Nb3TeCl7, neutral V_Cl center (site 3 of 3) in a sheet, calculated in a cell of 33 atoms by HSE12 => calculated largest energy gap near the Fermi level 1.419 eV, calculated energy gap between occupied and unoccupied states 1.419 eV, net spin magnetisation per cell 1 μ_B, maximum spin magnetic moment on a single atom 0.241 μ_B